When Zr$_3$CN (No. 148) is calculated with PET-MAD-S 1.6 (machine-learned potential), the lowest zone-center optical phonon frequency (negative if imaginary) is 160.0 cm^-1.

We ran PET-MAD-S 1.6 (machine-learned potential) on AlIn$_3$Sc$_2$N$_6$ (No. 25) and found that its lowest zone-center optical phonon frequency (negative if imaginary) is -200.0 cm^-1.

We ran DFT-PBE on CrFeLuO$_4$ (No. 160) (uniaxial [0001] strain of +1.2%) and found that its density of states within about 0.2 eV of the Fermi energy is 0.617 states/eV per atom, its spin polarisation of the electronic states near the Fermi level is -56.60 %, its maximum local spin moment is 3.698 μB, its energy relative to the unstrained structure is 0.928 meV per atom and its longitudinal stress in uniaxial tension (+) or compression (−) is 1.940 GPa.

We ran DFT-PBEsol on GaAlO$_3$ (No. 148) (+1.5% isotropic strain within the (0001) plane) and found that its mean atomic volume is 9 Å³/atom.